DFT results

TiMoCu [P4/nmm], +1.5% biaxial strain in the (100) plane, other dimensions held by LAK → calculated band gap 0.00 eV
Cu2Co2PtNi [P4/mmm], (001)-plane biaxial strain: -1% by r2SCAN+SOC → calculated band gap 0.00 eV
InAl2GaAsP3 [Pm] by revPBE0 → calculated band gap 2.75 eV
VRu2 [Immm], using the VNi2 cell parameters by HSE06 → calculated band gap 0.00 eV